{"compound": "InGa3Te4", "space_group": "P3m1", "system": "+2% uniaxial strain along [1-100]", "method": "PBE+D3(BJ)", "average strain perpendicular to the loading direction [%]": -0.516}
{"compound": "EuIn2As2", "space_group": "P63/mmc", "system": "+2% uniaxial strain along [1-100]", "method": "DFT (PBEsol)", "average strain perpendicular to the loading direction [%]": -0.580}
{"compound": "ScInN2", "space_group": "R-3m", "system": "+1.5% uniaxial strain along [0001]", "method": "DFT (PBE)", "average strain perpendicular to the loading direction [%]": -0.273}
{"compound": "Pb2NbTiO6", "space_group": "P4/mmm, #123", "system": "uniaxial strain ε = +3% along [110]", "method": "DFT (PBE)", "average strain perpendicular to the loading direction [%]": -0.957}
{"compound": "hcp Ni", "space_group": "P63/mmc, #194", "system": "uniaxial strain ε = +1.6% along [1-100]", "method": "DFT (PBEsol)", "average strain perpendicular to the loading direction [%]": -0.463}
{"compound": "L10 NiCu", "system": "uniaxial strain ε = +0.5% along [110]", "method": "DFT (LDA)", "average strain perpendicular to the loading direction [%]": -0.204}
{"compound": "Ti3VO6", "space_group": "R3, #146", "system": "uniaxial strain ε = +1.5% along [11-20]", "method": "DFT (PBEsol)", "average strain perpendicular to the loading direction [%]": -0.520}
{"compound": "Mg3Zn2O5", "space_group": "R-3m, #166", "system": "uniaxial strain ε = +1.5% along [0001]", "method": "DFT (PBEsol)", "average strain perpendicular to the loading direction [%]": -0.314}
{"compound": "Ru4GeSi3", "space_group": "R3, #146", "system": "uniaxial strain ε = +1.5% along [0001]", "method": "DFT (PBEsol)", "average strain perpendicular to the loading direction [%]": -0.358}
{"compound": "ZnSn3O4", "space_group": "I4mm, #107", "system": "uniaxial strain ε = +1% along [001]", "method": "PBE+D3(BJ)", "average strain perpendicular to the loading direction [%]": -0.057}
{"compound": "tetragonal Ruddlesden-Popper Sr3Hf2O7", "system": "uniaxial strain ε = -2% along [110]", "method": "DFT (PBEsol)", "average strain perpendicular to the loading direction [%]": 0.592}
{"compound": "SbNbTe4", "space_group": "P-6m2, #187", "system": "uniaxial strain ε = -1.2% along [1-100]", "method": "PBE+D3(BJ)", "average strain perpendicular to the loading direction [%]": 0.316}
{"compound": "TiTa3Co8", "space_group": "P3m1, #156", "system": "uniaxial strain ε = -0.75% along [0001]", "method": "DFT (LDA)", "average strain perpendicular to the loading direction [%]": 0.205}
{"compound": "TiSi3O8", "space_group": "P-4m2, #115", "system": "uniaxial strain ε = +2% along [001]", "method": "DFT (r2SCAN)", "average strain perpendicular to the loading direction [%]": -0.851}
{"compound": "Cd2SSe", "space_group": "P3m1, #156", "system": "uniaxial strain ε = +1% along [11-20]", "method": "DFT (PBEsol)", "average strain perpendicular to the loading direction [%]": -0.366}
{"compound": "InAlP2", "space_group": "P3m1, #156", "system": "uniaxial strain ε = +1% along [1-100]", "method": "DFT (PBEsol)", "average strain perpendicular to the loading direction [%]": -0.270}